Calculated properties

Formula	Symmetry	Functional	Remark	Result	lab value
Al4 Mg1 Y1	Immm	DFT-r2SCAN	-	⟨q_Bader⟩(Y) 1.40 e; ⟨q_Bader⟩(Mg) 1.51 e; ⟨q_Bader⟩(Al) -0.73 e	-
As1 Na1 Se3	P2₁	DFT-HSE06	-	theoretical energy gap 1.41 eV	-
In4 Pd5 Zr1	P4/mmm	DFT-r2SCAN	-	ρλ along the worst axis 25.7 ×10⁻¹⁶ Ω m²	-
Sb2Te3	Fdd2	DFT-HSE06	-	theoretical energy gap 0.21 eV	Sb2Te3 (R-3m): band gap = 0.3 eV (300 K)
Ag2 Br5 K1 Na2	C2/m	r²SCAN+rVV10 shifted to the HSE06 gap	-	long-wavelength index of refraction 1.86; ε_inf 3.45; real refractive index (589 nm) 1.90; long-wavelength birefringence 0.022; birefringence Δn at 589 nm 0.025; ν_d 29	-
As2 Au2 Ba1	C2/m	DFT-r2SCAN	-	400–700 nm absorption cross section per volume of a sphere in water in the small-particle limit 14 μm²/μm³; 700–1350 nm absorption cross section per volume of a sphere in water in the small-particle limit 11 μm²/μm³	-
Ir4 Mg3 V1	P4/mmm	DFT-r2SCAN	-	closest V–Ir contact distance 2.59 Å; closest Mg–Ir contact distance 2.64 Å	-
Sr2CuSbS5	Cmc21	DFT-r2SCAN	-	m_h* (∥ a) 0.54 m_0; m_h* (∥ c) 2.9 m_0; hole effective mass along the b axis 7.8 m_0	-
Br6 Cs1 Cu1 Zr1	C2	r²SCAN+rVV10	-	ΔH_f -1.41 eV/atom	-
Bi1 H1 Rb4	Cmcm	r²SCAN+rVV10	-	volume per atom 39.4 A^3/atom	-
Bi1 Ga1 Sb1 Sr2	Pmmn	r²SCAN+rVV10	-	DOS at E_F 0.35 per eV per atom	-
Al2 Mg3 Pt1 Y3	P-62m	DFT-r2SCAN	-	theoretical energy gap 0.00 eV	-
Bi1 In1 Zn1	F-43m	r²SCAN+rVV10	-	interband part of Im ε(ω) at a photon energy of 0.5 eV 448; interband part of Im ε(ω) at a photon energy of 0.75 eV 169; interband part of Im ε(ω) at a photon energy of 1 eV 77; interband part of Im ε(ω) at a photon energy of 1.25 eV 34; interband part of Im ε(ω) at a photon energy of 1.5 eV 18; interband part of Im ε(ω) at a photon energy of 2 eV 24	-
Ca2 In3 Rh2 Sn1	Cm	DFT-r2SCAN	-	elastic constant C44 59.9 GPa; elastic constant C55 35.9 GPa; elastic constant C66 27.1 GPa; elastic constant C15 0.6 GPa; elastic constant C25 1.2 GPa; elastic constant C35 0.7 GPa	-
KScP2S6	Fdd2	r²SCAN+rVV10	elastically unstable	ρ 2.06 g/cc	-
Ga1 Na1 O4 Si1	P6₃	DFT-r2SCAN	-	electron effective mass m* 0.46 m_0	-